DFT results

formula	space group	theory	remark	net spin moment [μB/atom]
hexagonal Ba<sub>5</sub>V<sub>3</sub>O<sub>12</sub>F	P6<sub>3</sub>/m, No. 176	r²SCAN+rVV10	-	0.00
tetragonal VNiAl	P4mm, No. 99	r²SCAN	the magnetic order is undecided	0.24